{"compound": "dimer-reconstructed Si₀.₅Ge₀.₅(100) bearing OH on Si and H on Ge in all dimers, in an alternating left-right pattern along the row", "system": "surface Si atom (bonded to O, Si and Ge, and to C of the adsorbate; 1.4 Å below the adsorbate-free surface's top heavy atom) beside reacted ZnEt2 (split into C2H5Zn (on Ge and O) and C2H5 (on Si)), coverage 0.82 per nm²", "method": "r2SCAN+rVV10", "remark": "one random arrangement of the alloy; other products may be lower", "length of the Si–O bond [Å]": 1.71, "internuclear distance of the silicon-silicon bond [Å]": 2.36, "length of the Si–Ge bond [Å]": 2.41, "Si–C bond length to the adsorbate [Å]": 1.87}
{"compound": "zinc-blende InP", "system": "substitutional silicon impurity at the indium site neighboring a substitutional oxygen impurity at the phosphorus site, charge +2, Cs symmetry", "method": "DFT-r2SCAN", "remark": "the defect has a further local mode, which wasn't calculated", "Si-O bond distance at the defect in the 64-site cell with one k-point [Å]": 1.624, "total spin magnetic moment [μB]": 0}
{"compound": "hydroxylated α-Al₂O₃(0001) slab carrying 15.3 bridging OH groups per square nanometer of surface", "system": "Si atom (in a molecule with no bond to the surface; bonded to 3 O and C) of intact adsorbed (3-aminopropyl)triethoxysilane, coverage 0.73 per nm²", "method": "r2SCAN+rVV10", "length of the Si–O bond [Å]": 1.64, "length of the Si–C bond [Å]": 1.85, "perpendicular height above the outermost heavy atom of the adsorbate-free substrate [Å]": 3.4}